Within r²SCAN+rVV10, a substrate-free ZrO2 film 5 cation layers thick, cut parallel to the (-111) plane of the monoclinic P21/c crystal (surface loading of 5 H2O for every 44 Å² of each face) (remark: not checked against measurements) is found to have a mean bond length of O bound to 3 cations (at the surface) of 2.13 Å, a mean Bader charge of O bound to 3 cations (at the surface) of -1.31 e, a mean bond length of O bound to 4 cations (at the surface) of 2.19 Å, a mean Bader charge of O bound to 4 cations (at the surface) of -1.35 e, a mean bond length of OH bound to 1 cation (at the surface) of 2.18 Å and a mean Bader charge of OH bound to 1 cation (at the surface) of -0.69 e. a freestanding Hf0.5Zr0.5O2 membrane with (001) faces and 6 cation layers, derived from the polar oIII polymorph (Pca2_1) (polar axis c, Hf and Zr in alternate planes, 1×2 cell, with 2 × (OH⁻ added on the positive face and H⁺ added on the negative face), doped with 2 Gd for Hf and 1 O vacancy per 53 Å² cell, dopants in the outermost cation layer at the polarization's negative face) was studied in PBEsol on r²SCAN+rVV10 geometries (remark: not checked against measurements), where its solution energy (taking up bixbyite Gd2O3 and giving off monoclinic HfO2) equals -0.433 eV per Gd. Within r²SCAN+rVV10, the reaction Ru(EtCp)2 → C14H17Ru* + H* (by C-H scission; Ru(EtCp)2 = bis(ethylcyclopentadienyl)ruthenium) at a full inhibitor layer of trichloro(propyl)silane (bound by Si(nPr)Cl3 → SiC3H7Cl2* + Cl*; 2.0 per nm²), less one molecule per cell, on bare Cu(111) (1.48 nm² cell) (remark: not checked against measurements; the inhibitors move aside, over an unknown barrier) is found to have a reaction energy (from the separated reactants to the adsorbed products) of -0.99 eV. Within ωB97M(2) with measured sublimation enthalpies, the reaction MoO2F2(g) + (CH3)2NNH2(g) → Mo(s) + 2 HCN(g) + 2 H2O(g) + 2 HF(g) (remark: the same calculation in ωB97M-V missed its lab check) is found to have a reaction enthalpy at 298 K of 1.70 eV. Within RPBE//r²SCAN+rVV10, the reaction 1/2 Cl2(g) → Cl(surface) on Cl-covered GaAs(110) at a coverage of 17.7 Cl atoms/nm², starting from the clean surface (A = 1.35 nm² per surface cell) (remark: r2SCAN+rVV10 missed its lab check on metals; a rebuilt layer, which a real surface needn't reach) is found to have a mean reaction energy (from zero up to this coverage) of -1.10 eV and a mean reaction energy (from 13.3 per nm² up to this coverage) of -0.81 eV. Within ωB97X-D3(BJ), the gas-phase reaction HfCp2Cl2 + Si(OH)(CH3)(OSiH3)2 → Hf(OSi(CH3)(OSiH3)2)CpCl2 + CpH (second reactant: a molecular model of a silanol beside a methyl; surface modeled: a low-k organosilicate) is found to have a reaction entropy at 298 K and 1 bar of -11.0 J/(mol K) and a zero-point contribution to the reaction enthalpy of -3.6 kJ/mol. Within HSE06-D3(BJ)//r²SCAN+rVV10, the reaction O-AlCl2* + OH → O-AlCl(OH)* + Cl (ligand's substitution by a radical; following O-H* + AlCl3 → O-AlCl2* + HCl; the grafted Al is bonded to one O and one OH of the surface) on α-cristobalite SiO2(101) surface with 4.9 single silanol groups/nm² (lateral cell size 1.63 nm²) is found to have a computed gap of the thin slab with its surface states (before the step) of 7.32 eV, a highest occupied level of the slab (before the step, relative to vacuum) of -9.05 eV, a lowest unoccupied level of the slab (before the step, relative to vacuum) of -1.73 eV, a computed gap of the thin slab with its surface states (at the transition state) of 3.23 eV, a computed gap of the thin slab with its surface states (after the step, with any gaseous product gone) of 7.27 eV and a highest occupied level of the slab (after the step, with any gaseous product gone, relative to vacuum) of -8.77 eV. Within r²SCAN+rVV10, pseudomorphic Ag on monolayer MoS2 (3 monolayers) is found to have a work function of 3.89 eV, a shortest distance from the first layer to substrate S of 2.53 Å, a Bader charge per atom of the first layer of 0.07 e, a magnitude of the top layer's Hirshfeld spin moment per atom of 0.00 μB and a top layer's d-band centre relative to the Fermi level of -4.30 eV. The reaction HfBr2* + F* + SiBr4(g) → HfBr3* + SiFBr3(g) at a top Hf atom (originally bonded to 6 F) on a-HfF4 (A = 1.39 nm² per surface cell) was studied in RPBE//r²SCAN+rVV10 (remark: not checked against measurements; a state may be metastable; one site of one small amorphous model), where its reaction energy of the ligand's uptake equals 0.17 eV. The reaction C2H2(g) → C2H2* (addition to dangling bonds; one C atom bonds to each site) at the two atoms of the upper terrace's last dimer (bare Si and bare Si) on otherwise H-saturated Si(001)(2×1) containing rebonded SB steps (lateral cell area of 4.73 nm²) was studied in RPBE//r²SCAN+rVV10 (remark: not checked against measurements), where its reaction energy (from the separated reactants to the product) equals -2.55 eV. Within r²SCAN-D4//PBE0-D3(BJ), the gas-phase reaction [Zr(SH)4]2 → 2 Zr(SH)4 (remark: not checked against measurements) is found to have a dissociation enthalpy at 298 K of 123.1 kJ/mol. Within optB88-vdW//rev-vdW-DF2, loss of one H atom from adsorbed CH2 to the surface, forming CH* and H*, on Si-terminated NbSi2(10-12) (remark: not checked against measurements) is found to have a reaction energy (each species adsorbed separately) of -0.17 eV. Within rev-vdW-DF2, the WSi2 (001) surface (I4/mmm) (outer planes as cut: W/Si/Si/W at depths of 0.0/1.3/2.6/3.9 Å, axes: 3.2 × 3.2 × 7.9 Å) (remark: not checked against measurements) is found to have a surface energy (at mid-range chemical potentials) of 4.57 J/m2, a surface energy (Si-poor limit) of 4.23 J/m2 and a surface energy (Si-rich limit) of 4.91 J/m2. Pb (Fm-3m) was studied in hybrid DFT (HSE06) (remark: not checked against measurements; the lattice has imaginary phonons at 295 K in one or more functionals), where its ballistic conductance per area (across the (001) plane) equals 0.966 ×10¹⁵ S/m², its ballistic conductance per area (across the (110) plane) equals 0.874 ×10¹⁵ S/m², its ballistic conductance per area (across the (111) plane) equals 0.923 ×10¹⁵ S/m² and its ballistic conductance per area (mean over all planes) equals 0.921 ×10¹⁵ S/m². Within r²SCAN + T-matrix and Boltzmann transport, As on the In site (As_In) in bixbyite In2O3 (Ia-3) (In(S6) site, q = +2, without phonon-carrier scattering, n_def = 1e20 cm⁻³) (remark: this method missed its lab check on dopants that give free carriers; the defect's scattering is probably a little low) is found to have a lattice thermal conductivity at 300 K (with only the defect's force-constant change) of 12.5 W/(m K). a pair of neutral Ne and Mn atoms in vacuum (for the lowest state found, signed by the polarity of the manganese end) was studied in scalar-relativistic r²SCAN, where its dipole moment (0.9 Å apart) equals -2.82 D, its dipole moment (1 Å apart) equals -2.61 D, its dipole moment (1.1 Å apart) equals -2.21 D, its dipole moment (1.2 Å apart) equals -1.84 D, its dipole moment (1.3 Å apart) equals -1.60 D and its dipole moment (1.4 Å apart) equals -3.48 D. An O atom (neighbours In at 2.18 Å (which has 5 O), In at 2.19 Å (6 O), In at 2.25 Å (5 O), In at 2.42 Å (6 O); 3.49 Å from the defect) at an O vacancy (charge +1; the missing O was bonded to 1 In and 2 Zn; nearest metals Zn at 1.8 Å, In at 2.0 Å, Zn at 2.3 Å, In at 3.1 Å and In at 3.6 Å) in amorphous In-Zn oxide (In:Zn = 5:1) was studied in LAK on r²SCAN geometries (remark: a learned potential made the glass; it may ionize in a larger cell; this form is never the stable one in HSE06), where its net s spin on the atom (in its PAW sphere) equals 0.004 electrons and its net p spin on the atom (in its PAW sphere) equals 0.050 electrons. the reaction CHNC(CH3)NCH* → CHNC(CH3)NC* + H* on Al/Co-terminated CoAl(110) was studied in harmonic transition-state theory on r²SCAN+rVV10//rev-vdW-DF2 (remark: the same calculation in rev-vdW-DF2 missed its lab check on barriers; the slab's lower magnetic state isn't used), where its log10 of the forward rate constant in s⁻¹ (200 °C) equals 10.1, its log10 of the forward rate constant in s⁻¹ (300 °C) equals 10.6, its log10 of the forward rate constant in s⁻¹ (400 °C) equals 11.0 and its log10 of the backward rate constant in s⁻¹ (300 °C, per site at unit coverages) equals 4.7. N on the O site (N_O) in o-HfO2 (Pca2_1) (charge 0, spin 1/2, on the O site with 3 Hf at a mean 2.10 Å, about C1 symmetry, nucleus: N with 3 Hf at 2.10 to 2.18 Å, part of the defect and with the most spin) was studied in r²SCAN on HSE06 geometries (remark: the electron may be partly the host's own), where its quadrupole coupling eQVzz/h of ¹⁴N equals 5.97 MHz and its net spin on the atom (in its Voronoi cell) equals 0.823 electrons. Within optB88-vdW//rev-vdW-DF2, CH3C(C)CH surface species on a TaSi2(10-12) slab with silicon termination (remark: the same calculation in rev-vdW-DF2 missed its lab check) is found to have a formation energy (against CH4(g) and H2(g)) of 2.94 eV. the reaction HBr* → Br* + H* on N-terminated ε-TaN(10-11) was studied in harmonic transition-state theory on rev-vdW-DF2 (remark: this method missed its lab check on barriers; the saddle is mainly another motion than the bond's breaking), where its log10 of the forward rate constant in s⁻¹ (200 °C) equals 11.6, its log10 of the forward rate constant in s⁻¹ (300 °C) equals 11.9, its log10 of the forward rate constant in s⁻¹ (400 °C) equals 12.0, its log10 of the backward rate constant in s⁻¹ (300 °C, per site at unit coverages) equals -11.2 and its log10 of the reaction probability per collision from the gas (300 °C) equals 0.0. the gas-phase dissociation HNsBu2 → CH3CH2CH(CH3)NH + CH3CHCH2CH3 (parent molecule: di-sec-butylamine) was studied in r²SCAN-D4//ωB97X-D3(BJ) (remark: not checked against measurements), where its bond dissociation energy at 0 K equals 3.00 eV. An inhibitor layer of pyridine (bound by pyridine + H* → C5H6N*) on amorphous WO3 slab with a surface OH density of 4.1 per nm², modeling the native oxide on tungsten (1.46 nm² periodic slab, molecular surface concentration 0.7 nm⁻²) was studied in r²SCAN+rVV10 (remark: one patch of a glass that a learned potential made; this layer may not form), where its highest occupied level of the slab (relative to vacuum) equals -6.99 eV and its lowest unoccupied level of the slab (relative to vacuum) equals -4.21 eV. Within rev-vdW-DF2 on r²SCAN+rVV10 geometries, one N2 molecule in a-SiCN:H with 21 at.% H (modeled as Si46N32C26H28) (energetically preferred site in one glass model, centered 1.79 Å from the nearest atom of the unperturbed network, closest approach N–H at 2.41 Å) (remark: not checked against measurements; the glass is a bond-switching model; bonds of the glass change; for the intact gas, which may also react with the glass; counted from a lower form of the glass) is found to have a solution energy (from the free gas, negative if bound) of -0.20 eV.